DFT results

* GeSiO4 (P21, monoclinic), (001) face, t_film = 21.4 Å: HSE06@PBE calculated Eg 4.66 eV
* Pb4Sn4S4TeSe3 (R3m): HSE (remark: doubtful: the step to a band edge, which was taken from another method's bands, may not hold here) calculated Eg 0.00 eV